Simulation summary

In interstitial near the amorphous Al2O3/amorphous InGaZn4O7 interface (distance to interface 2 = 0.7 Å, in a-InGaZn4O7, CN(O) = 5 at q = +3, CN(O) = 5 at q = +1) was studied in HSE06 (remark: one site in one model; one charge is only metastable; the glass itself may hold the carrier; includes a wider rearrangement of the stack; the defect moves or rebonds away from this site; not converged with the cell's size; this method missed its lab check; includes rebonding), where its vertical level above valence band of amorphous InGaZn4O7 (charge +2 to +3) equals 1.28 eV, its relaxation energy after the vertical transition (charge +2 to +3) equals 1.78 eV and its mass-weighted displacement ΔQ between the charge states (+3/+2) equals 7.9 amu^½ Å.